PBEsol with Hubbard-I f levels run on tetragonal Al4CoAm2Ge2 in I4/mmm finished: computed energy gap within Hubbard-I (either gapless or with a 4f level as a gap edge) = 0.00 eV